Computed values

crystal  case  theory  remark  energy barrier to reaction [eV]
clean Ru(0001)  reaction C6H13S* → C6H13* + S* at a full inhibitor layer of hexanethiol (bound by HexSH → C6H13S* + ½ H2; 5.7 per nm²), 1.57 nm² supercell  rev-vdW-DF2//r2SCAN+rVV10  r2SCAN+rVV10 missed its lab check on layers' densities and losses  0.67